Calculations on Mg4TaNbN6 [No. 8] (under an applied pressure of 10 GPa) with DD-RSH-CAM yield a calculated lowest direct bandgap of 3.349 eV.

Calculations on Ir2CuZn4 [No. 65] with GGA-PBEsol yield a D(E) averaged from about 0.2 eV below to about 0.2 eV above EF of 0.250 states/eV per atom, a polycrystalline shear modulus in the Voigt-Reuss-Hill approximation of 66.10 GPa, a Hill Young's modulus EH of 175.4 GPa, a ν_VRH of 0.327, a longitudinal sound velocity vl (polycrystalline) of 4.676 km s⁻¹ and a vt (polycrystal) of 2.372 km s⁻¹.

Calculations on post-perovskite MgGeO3 [Cmcm] (-2% biaxial strain in the (010) plane) with r²SCAN yield a lattice constant a of 2.753 angstrom, a cell parameter along the b axis of 9.422 angstrom, a c lattice constant of 6.792 angstrom, a ρ_calc of 5.463 g/cm^3, a mean distance to the closest neighbouring atom of 1.913 angstrom and a minimum distance from Ge to its nearest neighbors of 1.872 angstrom. In experiments on unstrained MgGeO3 (ilmenite, R-3), the density is 4.97 g/cm³.

With HSE, we obtain for RbTlCuAuI4 [No. 5] a lowest optical phonon frequency at Γ (imaginary shown as negative) of 18.97 1/cm.

With PET-MAD-S 1.6 (machine-learned potential), we obtain for Ca3MgN [No. 221] (remark: without LO-TO splitting) a top zone-centre optical mode of 254 1/cm.

Calculations on SrHgF4 [No. 123] (1/1 superlattice) with GGA-PBEsol yield a mean atomic volume of 15.1 Å³ per atom.

With rev-vdW-DF2, we obtain for HfNbSe4 [No. 10] a calculated VBM–CBM gap of 0.00 eV.

With GGA-PBEsol, we obtain for Al3BN4 [P-43m] (-0.5% biaxial strain in the (110) plane) a calculated VBM–CBM gap of 3.21 eV.

With r²SCAN, we obtain for Sr2ScO3H [No. 107] a mean atomic volume of 15.0 Å³ per atom.

Calculations on Ta2TiV2N5 [No. 156] with HSE yield a formation enthalpy of -1.28 eV per atom.

With r²SCAN, we obtain for BaPb3S4 [No. 65] (uniaxial strain ε = -0.8% along [010]) a mean atomic volume of 28.1 Å³ per atom.

Calculations on MgHgSe2 [No. 166] with r²SCAN yield a lowest optical phonon frequency at Γ (imaginary shown as negative) of 59.68 1/cm, a mean electronic dielectric constant ε∞ of 6.199 and a directionally averaged long-wavelength refractive index of 2.490.

With HSE, we obtain for ScAu4 [No. 87] (under uniaxial strain of +2.4% in the [110] direction, other dimensions fixed) a D(E) averaged from about 0.2 eV below to about 0.2 eV above EF of 0.236 states/eV per atom, a ΔE vs. the undeformed cell of 5.976 meV atom⁻¹ and a stress along the uniaxial loading direction (positive for tension) of 4.317 GPa.

With PET-OMat-S (machine-learned potential), we obtain for Ti2NiAl3 [R-3m] a formation enthalpy of -0.50 eV per atom.

With HSE, we obtain for Ru5Ir [No. 189] a c44 of 214.9 GPa, a ν_VRH of 0.250, a longitudinal sound velocity vl (polycrystalline) of 6.827 km s⁻¹, a vt (polycrystal) of 3.943 km s⁻¹ and a Debye temperature derived from elastic moduli of 550.0 K.

Calculations on Li6PN [No. 164] (2/2 superlattice) with r²SCAN yield a formation enthalpy of -0.56 eV per atom.

Calculations on zinc(II) oxide [No. 160] with optB86b-vdW yield a calculated lowest direct bandgap of 0.715 eV. As measured, ZnO (wurtzite, P63mc) has a band gap of 3.2 eV.

Calculations on La2IrTe [No. 166] with r²SCAN yield a mean atomic volume of 30.4 Å³ per atom.

With MACE-MPA-0 (machine-learned potential), we obtain for BaCrF6 [R-3m] (+0.5% biaxial strain in the (0001) plane) (remark: without LO-TO splitting) a top zone-centre optical mode of 545 1/cm.

Calculations on HfSnO4 [No. 113] (2/2 superlattice) with r²SCAN yield a Tr(κL)/3 at 300 K of 23.20 W/m·K, an in-plane (⊥ c) lattice thermal conductivity at 300 K of 20.89 W/m·K, a κL,c(300 K) of 27.81 W/m·K and an isotopically pure lattice thermal conductivity κ_pure at 300 K, averaged over x, y and z of 23.57 W/m·K.

With PBE0, we obtain for MgAl2SnAs4 [No. 121] a mean atomic volume of 25.1 Å³ per atom.

Calculations on TiNi2Si2 [No. 127] (fixed MoNi2Si2 cell) with r²SCAN (remark: doubtful) yield a highest spin moment of any atom of 0.163 Bohr magnetons.

With GGA-PBEsol, we obtain for Ca2Bi3 [No. 71] a mean atomic volume of 31.3 Å³ per atom.

With LDA, we obtain for InAlGaAs2Sb [No. 8] a ΔH_mix relative to InGa2As2Sb (Cm) and InAl2As2Sb (Cm) of 7.885 meV atom⁻¹.